compound, method, remark, Ru-C distance in the transition state (breaking bond) [Å], magnitude of the transition state's imaginary frequency (rigid slab) [cm-1], net Bader charge on the adsorbate in the transition state [e], zero-point correction to the forward barrier [eV]
the reaction Ru(CH3NC(CH3)NCH2)* → Ru* + CH3NC(CH3)NCH2* on Ru(10-11), rev-vdW-DF2, an earlier saddle may be higher, 2.74, 110, -0.76, -0.04